Within r2SCAN, the (104) surface plane of Ba-La-In compound Ba₃LaIn₄ in P4/mmm is found to have a surface energy σ of 0.56 J m⁻².
The (001) surface plane of Cu₆Zn₃Sn₃Se₄S₈ in Cm was studied in r2SCAN, where its surface energy σ equals 0.38 J m⁻².
Within r2SCAN, the (10-17) surface of Ti2TaMo2 in R-3m is found to have a surface energy σ of 2.68 J m⁻².
Ag4SnSe5 in I4/m was studied in r2SCAN+rVV10, where its rigidity modulus equals 25 GPa and its Young's modulus of elasticity equals 68 GPa.